Formula	Case	Method	Remark	Result
a-InGaZnO4 at a low density of 5.24 g/cm³	In atom (neighbours O at 2.07, 2.08, 2.13, 2.17 and 2.23 Å; nearest metal In at 3.24 Å; 4.49 Å from the defect) at an O vacancy (charge +1; the missing O was bonded to 2 In and 1 Ga; nearest metals Ga at 1.8 Å, In at 2.3 Å, In at 2.4 Å, Ga at 3.2 Å and In at 3.4 Å)	HSE06 on r2SCAN geometries	a learned potential made the glass; this form is never the stable one in HSE06	net s spin on the atom (in its PAW sphere) 0.003 electrons; net p spin on the atom (in its PAW sphere) 0.001 electrons; net d spin on the atom (in its PAW sphere) 0.000 electrons
organosilicate glass (SiCOH) with two methyl groups to three Si (modelled as Si27C18O45H54)	reaction Si-CH3 + H2 → Si-H + CH4 of one molecule with one Si-CH3 bond, at one 1.83 Å bond picked as typical, with the attacked Si bonded to 3 O and 1 C, and the leaving C to 3 H and 1 Si at angles of 109°, 110° and 113° to the bond	rev-vdW-DF2 on r2SCAN+rVV10 geometries	not checked against measurements; the glass is a bond-switching model	energy of the molecule beside the bond before it reacts (relative to the free gas and the empty glass) -0.12 eV
formation of NH2NH* and HCl* from N2H4* and Cl* on the (001) facet of β-Mo2N terminated by both molybdenum and nitrogen	-	harmonic transition-state theory on optB88-vdW//rev-vdW-DF2	the same calculation in rev-vdW-DF2 missed its lab check on barriers; a lower minimum lies just before the saddle; no saddle, and the path may rise further	log10 of the forward rate constant in s⁻¹ (200 °C, per site at unit coverages) -0.5; log10 of the forward rate constant in s⁻¹ (300 °C, per site at unit coverages) 2.1; log10 of the forward rate constant in s⁻¹ (400 °C, per site at unit coverages) 3.9
the gas-phase ion-pair formation e⁻ + FeCp(SiH3)(CO) → Fe(SiH3)(CO)⁺ + Cp⁻ + e⁻	-	r2SCAN-D4//ωB97X-D3(BJ)	not checked against measurements; a ground state's spin is unsure	thermochemical threshold energy at 0 K 9.47 eV